DFT results

At the r²SCAN level, Co2 Cr1 Mo1 (Fm-3m) shows a distance between the nearest chromium and cobalt atoms of 2.54 Å and a distance between the nearest molybdenum and cobalt atoms of 2.54 Å.
At the r2SCAN+rVV10 level, Ba1 Ce2 Cu1 Se5 (I4/mcm) shows a cell volume per atom of 25.1 Å³/atom.
According to r2SCAN+U, Cu1 Hg1 O5 Pu1 (C2/c) has a distance between the nearest plutonium and oxygen atoms of 1.86 Å, a distance between the nearest copper and oxygen atoms of 1.90 Å and a distance between the nearest mercury and oxygen atoms of 2.01 Å.
According to r²SCAN, B1 Mn3 (Cmcm) has a 3d-projected electron count per Mn site in the occupied bands of 5.7, an occupied Mn 3d band center relative to the Fermi level of -2.75 eV, a 2p-projected electron count per B site in the occupied bands of 2.9 and an occupied B 2p band center relative to the Fermi level of -3.95 eV.
According to r²SCAN, Na15 Pb4 (I-43d) has a colour parameter L* of 78, a CIE 1976 a* coordinate of -1, a CIELAB b* of 7 and a C* of 7.
According to r²SCAN, Pd1 Pt1 Y2 (P4/mmm) has a cell volume per atom of 21.2 Å³/atom.
According to r²SCAN, Au1 Cs1 I4 O12 (P-1) has an E_form of -0.46 eV/atom.
At the r2SCAN+rVV10 level, F4 Li1 O2 Re1 (P-42₁m) shows an average Bader volume of Li of 2.9 Å^3, an average Bader volume of Re of 8.8 Å^3, an average Bader volume of O of 14.9 Å^3 and an average Bader volume of F of 13.2 Å^3.
At the r²SCAN level, Al1 Zn3 Zr4 (P4/mmm) shows a Bader partial charge averaged over Zr sites of 0.98 e, a Bader partial charge averaged over Zn sites of -1.03 e and a Bader partial charge averaged over Al sites of -0.83 e.
According to r2SCAN+rVV10 shifted to the HSE06 gap, K1 P1 S5 Zr1 (C2/m) has a n at 589 nm along the indicatrix axis 13° from the crystallographic c axis of 2.28, a principal refractive index at 589 nm (21° from a) of 2.39 and a refractive index nb at 589 nm of 2.50.
According to r2SCAN shifted to the HSE06 gap, Sr3EuIrO6 (R-3c) has a refractive index perpendicular to the c axis at 589 nm of 1.85 and a refractive index nc at 589 nm of 3.58.
At the r²SCAN level, Cs1 Na3 O4 Ti1 (P-1) shows a C45 of 0.5 GPa, a C46 of -1.8 GPa and a C56 of -2.0 GPa.
According to r²SCAN, Be3 Pt4 Ta1 (P4/mmm) has a PDOS(EF) of tantalum 5d orbitals per eV per atom of Ta of 0.82 and a PDOS(EF) of platinum 5d orbitals per eV per atom of Pt of 0.24.
At the HSE level, Mn2 O6 Sn1 Tl1 (P1) shows a calculated minimum direct band gap of 1.19 eV and a calculated band gap with SOC of 1.10 eV.
At the r²SCAN level, Hf1 Mn1 Zn17 (R3m) shows a ρλ figure of merit along the worst transport axis of 23.7 ×10⁻¹⁶ Ω m² and a current spin polarization of -12 %.
According to r²SCAN, As1 Bi1 Cu1 O5 (P-1) has a magnetization M of 0.00 μ_B/atom.
At the HSE level, Au3InGe (P21/m) shows a calculated energy gap of 0.00 eV.
At the r²SCAN level, K3MnCr2Se6 (C2/m) shows an electric field gradient Vzz at Mn of 3.20 ×10²¹ V/m², an EFG asymmetry parameter η at the Mn site of 0.30, a magnitude of the Mn quadrupole coupling constant of 25.5 MHz, a frequency of the uppermost Mn NQR line of 7.52 MHz, an electric field gradient Vzz at Cr of -1.06 ×10²¹ V/m² and an EFG asymmetry parameter η at the Cr site of 0.78.
According to r²SCAN, In2 Rh3 Sn1 Y3 (Amm2) has a compression modulus of 109 GPa.
According to HSE, O24 P6 Sn3 W1 (R3) has a calculated energy gap of 4.22 eV.
At the r²SCAN level, In1 Ru1 Y1 (P-62m) shows a calculated energy gap of 0.00 eV.
According to r²SCAN, LuGeO3Cl (C2/m) has an electric field gradient Vzz at Lu of -25.9 ×10²¹ V/m², an EFG asymmetry parameter η at the Lu site of 0.55, a magnitude of the Lu quadrupole coupling constant of 2184 MHz, a frequency of the uppermost Lu NQR line of 453 MHz, an electric field gradient Vzz at Ge of 8.20 ×10²¹ V/m² and an EFG asymmetry parameter η at the Ge site of 0.91.
According to r2SCAN shifted to the HSE06 gap, Mg6SeS5 (C2/m) has a direct absorption edge (α = 1 μm⁻¹) of 4.65 eV, a calculated E_onset − Eg of 1.12 eV, a direct absorption edge (α = 10 μm⁻¹) of 5.36 eV, an α at 589 nm (direct transitions only) of 0.00 per μm and a η_max of an ideal 0.5 μm thick solar cell (direct transitions only) of 0.0 %.
According to r²SCAN, Cu2BeSiS4 (I-42m) has a Bader partial charge averaged over Cu sites of 0.53 e, a Bader partial charge averaged over Be sites of 1.67 e, a Bader partial charge averaged over Si sites of 2.62 e and a Bader partial charge averaged over S sites of -1.34 e.